{"formula": "hexagonal MgFe6P4 (magnesium iron phosphide)", "sg": "P-6m2", "case": "neutral Va_{Fe} center (4-fold site), 33-atom supercell, referenced to the pure elements", "xc": "GGA-PBEsol", "energy of formation [eV]": 1.33}
{"formula": "LaAlTa2O8", "sg": "Cm", "case": "neutral Al interstitial, 24-atom cell, from the pure elements", "xc": "GGA-PBEsol", "energy of formation [eV]": 1.33}